First-principles data

Crystal & Symmetry & Functional & Electron mass (in the ab plane) [m_e] & Electron mass (along c) [m_e] \\
\hline
CdFrP & P4/nmm, #129 & r²SCAN+rVV10 & 0.20 & 1.2 \\